Compound; Space group; Case; lab value; Theory; Remark; Electron affinity [eV]
rubidium carbonate (10-11) surface; P6_3/mcm; 4.1 Å thick; -; r2SCAN; -; 0.35
wurtzite indium phosphide (11-20) surface; P6_3mc; 4.1 Å thick; InP (cubic, F-43m): electron affinity 4.4 eV; PBEsol; -; 3.67
cinnabar (mercury sulfide); -; (10-10) face, 4.8 Å thick; -; HSE06; doubtful: a label or description may not fit the structure that was computed; 4.34
Ge2Si (100) surface; I-4m2; 6.0 Å thick hydrogen-passivated film; -; vdW-DF2; -; 3.54
Ga2AlBAs4 (11-20) surface; P3m1; 5.8 Å thick; -; PBEsol; -; 4.90
Si5C3Ge2; C2; (100) surface, 11.4 Å film; -; PBEsol; -; 4.29
GaAlAs2 (010) surface; Pmc2_1; 20.8 Å thick; -; PBEsol+D3(BJ); -; 3.99
Pb2P2S7 (001) surface; C2; 7.3 Å thick; -; PW91; -; 3.71
galena (PbS); Fm-3m; (001) surface, 14.7 Å film; PbS (Fm-3m): electron affinity 4.6 eV (300 K); LAK; -; 3.14
TiO2(B); C2/m; (100) surface, 11.7 Å film; TiO2 (rutile, P42/mnm): electron affinity 3.9 eV (approximate); HSEsol; -; 4.23
In2GaAlSb4 (11-20) surface; R3m; 11.4 Å thick; -; revPBE; -; 3.72
Ge4H; -; sheet, with F for the outermost H; -; PBE; -; 7.06
InGa4As5 (100) surface; I-4; 18.2 Å thick; -; LDA; -; 4.23
wurtzite gallium phosphide (11-20) surface; -; 3.8 Å thick; GaP (cubic, F-43m): electron affinity 3.8 eV; PBEsol; -; 3.89
β-gallium nitride (110) surface; -; 8.0 Å thick; GaN (P63mc): electron affinity 4.1 eV (n-type); LAK; -; 4.13
Ga3PAsSb; P3m1; (11-20) surface, 6.1 Å film; -; PBE; -; 4.65